DFT results

* the aqueous conversion of [MoO3(C3H2O4)(H2O)]²⁻ (distorted octahedral, singlet, ligand bound by 2 carboxyl O) to [MoO3(C3H2O4)]²⁻ (trigonal bipyramidal, singlet, ligand bound by 2 carboxyl O), balanced by liquid water; ligand, in any protonation state: malonate: ωB97M-V/SMD//B3LYP-D4 with no outer waters (remark: not checked against measurements) standard-state Gibbs free energy change (25 °C) -4.7 kJ/mol
* InGaZnO$_{4}$ (R3m) containing 1.4×10²¹ cm⁻³ of Sn_In defects (11.1% of In sites), crystal with separate Ga and Zn layers, neutral dopants in a periodic supercell, undoped r2SCAN lattice parameters, without SOC: LAK on r2SCAN geometries (remark: not checked against measurements) Fermi energy measured from the bottom of the conduction band for rigid filling of the undoped host bands with as many electrons 1.309 eV, DOS(E$_{F}$) of the pristine host under equivalent rigid-band electron doping 2.1e+21 per eV per cm³
* an adatom of In on free-standing monolayer h-BN: r2SCAN+rVV10 (remark: such values missed their lab check) (0/+1) donor level above the valence band 1.91 eV, ε(+1/0) − E$_{vac}$ -4.13 eV
* interstitial O in amorphous In-Ga-O with an In/Ga atomic ratio of 1/1, at a site where it rests at charge 0 as a peroxide ion, with O bonded to Ga at 1.95 Å, and O bonded to Ga at 1.92 Å, Ga at 1.96 Å: DFT-HSE06 (remark: a learned potential made the glass; not checked against measurements, and a related check on crystals missed; the RPA puts such levels lower in energy; one site in one model) (−2/0) transition level below the conduction band 0.96 eV
* Ta replacing one Ni atom in the topmost atomic layer of the Ni-terminated (100) surface of δ-Ni$_{2}$Si, indexed with b < a < c: RPBE on rescaled rev-vdW-DF2 geometries (remark: the same calculation in rev-vdW-DF2 missed its lab check on pure metals; run without spin, though it may be magnetic; reference state: run without spin, though it may be magnetic) impurity segregation energy, E(this site) − E(same site type 4.4 Å deep) 0.62 eV
* aluminium arsenide, Co-on-Al substitution, defect conc. 1E20/cm3, q = -1, 3 unpaired e⁻, excl. free-carrier scattering: PBEsol (partly with r2SCAN force constants) + T-matrix and Boltzmann transport (remark: the same calculation in r2SCAN missed its lab check on dopants that give free carriers; the defect's scattering is probably a little low; leaves out scattering by the defect's spin or reorientation) lattice thermal conductivity κ$_{L}$ at 300 K including only the force-constant perturbation of the defect 59.5 W/mK
* amorphous Al2O3 with 7.2 OH per nm², reaction Mo(C6H6)2 → Mo(C6H6)* + C6H6 at a full inhibitor layer of acetic acid (bound by AcOH + OH* → C2H3O2* + H2O; 5.4 per nm²), less one molecule per cell,, 1.11 nm² cell: HSE06-D3(BJ)//r2SCAN+rVV10 (remark: not checked against measurements; a lower path may exist; a structure isn't fully relaxed; an unconfirmed saddle; one patch of a glass that a learned potential made; the reference layer relaxed to a lower form; the slab has a lower form) apparent barrier (transition state vs. separated reactants) 1.02 eV, ΔE$_{TS}$ = E$_{TS}$(with inhibitor) − E$_{TS}$(without inhibitor), best site on each surface 0.21 eV
* amorphous InGaZnO4 of low density (4.75 g/cm³), Ga atom (bonded to 4 O; 3.16 Å from the defect) at an O vacancy (charge +2; the missing O was bonded to 1 In and 2 Ga; nearest metals In at 2.0 Å, Ga at 2.7 Å, Ga at 3.0 Å, Ga at 3.2 Å and Ga at 3.7 Å): LAK on r2SCAN geometries (remark: such values missed their lab check; a learned potential made the glass; includes a lasting rearrangement of the glass) ⁷¹Ga NMR quadrupolar coupling parameter C_Q 21.9 MHz
* isolated AlN(11-20) slab of 3 cation planes built from the P6_3mc wurtzite phase, clean surface: r2SCAN+rVV10 (remark: not checked against measurements; the k-mesh can miss a band edge) electron affinity measured from the bulk E$_{C}$ to the mean of the two surface vacuum levels 1.06 eV
* reaction Ni(CH$_{3}$N(CH$_{3}$)CH$_{2}$CHN(CH$_{3}$)CH$_{3}$)* → Ni* + CH$_{3}$N(CH$_{3}$)CH$_{2}$CHN(CH$_{3}$)CH$_{3}$* on Al/Ni-terminated NiAl(110): RPBE//rev-vdW-DF2 (remark: the saddle has no imaginary mode on a rigid slab; DFT didn't follow the whole path) forward activation barrier from the adsorbed reactant 1.56 eV
* amorphous SiO$_{2}$ after drying, with 1.4 free OH/nm² and exposed, strained Si centers, C atom (in C7H5CoO2; bonded to O and Co) of reacted CoCp(CO)2 (inserted into a surface Si-O bond), surface coverage 0.69 nm⁻²: HSE06 ΔSCF on r2SCAN+rVV10 geometries (remark: not checked against measurements; one small patch, and a learned potential made the glass; the surface is metastable, as it has a lower form; other products may be lower; less sure, as electrons probably drifted into a level that the hole pulls down) core-level C 1s binding-energy shift (relative to C bonded to O and Co in gaseous CoCp(CO)2) 0.73 eV
* Si(001)/Si$_{4}$O$_{5}$N$_{2}$ system, Si dangling bond (backed by three Si, a model of the Pb1 centre) near the interface, 1.0 Å into the Si from interface 2, total charge -1, reaction: Si-H + H in a bond of the channel → bare Si + H2: DFT-r2SCAN (remark: one path at one site in one model; the bonds that change differ from those named; only H's modes are counted; the same calculation in HSE06 missed its lab check) zero-point energy of the transition state minus that of the reactant state, with hydrogen -0.121 eV, zero-point energy of the transition state minus that of the reactant state, with deuterium -0.085 eV, ZPE correction to the reverse activation energy (H) -0.085 eV, ΔE$_{ZPE}$,rev (D) -0.060 eV, reaction-energy shift from zero-point motion for ¹H -0.036 eV, ZPE correction to the reaction energy (D) -0.026 eV
* Cs adatom on free-standing 1L 1H-MoS$_{2}$ with a MoS6 nanopore (one Mo and all six S bonded to it absent), adsorption site, 74-atom periodic sheet: r2SCAN+rVV10 E$_{HOMO}$ vs. vacuum level on the side with the atom -5.10 eV, lowest unoccupied eigenvalue aligned to the electrostatic vacuum potential on the atom's side -4.75 eV
* free-standing (001) slab of tetragonal (P42/nmc) HfO$_{2}$ with 6 cation layers, indices referred to a 3.6 × 3.6 × 5.2 Å cell, 2 O adsorbed as peroxide per 25 Å² surface cell on each side: r2SCAN+rVV10 (remark: not checked against measurements) energy of the parent bulk crystal relative to the bulk monoclinic (P21/c) phase 127.8 meV per cation
* a-InGaZnO (In:Ga:Zn = 4:1:1), O atom (bonded to 3 In at 2.05 to 2.14 Å), defect-free, melt-quenched sample 4: LAK on r2SCAN geometries (remark: such values missed their lab check; a learned potential made the glass) ¹⁷O quadrupole coupling constant (C_Q) 1.89 MHz
* the Σ55 (756)[11-2] symmetric tilt grain boundary in fcc Ir: DFT-r2SCAN shortest Ir-Ir contact 2.52 Å